DFT results

ωB97M-V//ωB97X-D3(BJ) run on the gas-phase dissociation Hf(OMe)4(NHMe2)⁺ (in loosely held pieces) → Hf(OMe)4 + HNMe2⁺ (remark: not checked against measurements; DFT may falsely share the charge between the ion's pieces) finished: dissociation energy at 0 K = 1.12 eV
r²SCAN run on alpha-quartz SiO2 (space group P3221), C on Si's site, charge 0, C2 symmetry, local vibrational mode: the 4th highest of 6, in a phonon gap finished: KE(defect C)/KE(mode) = 0.30, fractional contribution to the mode's kinetic energy from the larger contributor of 2 oxygen atoms 1.40 Å from the defect's carbon = 0.11, fraction of the mode's kinetic energy on an O atom 1.40 Å from the defect's C (smaller fraction of 2 such atoms) = 0.11, fractional contribution to the mode's kinetic energy from the larger contributor of 2 oxygen atoms 1.38 Å from the defect's carbon = 0.11, fraction of the mode's kinetic energy on an O atom 1.38 Å from the defect's C (smaller fraction of 2 such atoms) = 0.11, squared amplitude of the normalised mass-weighted eigenvector on a nearby Si atom (highest value among 4 such atoms) = 0.06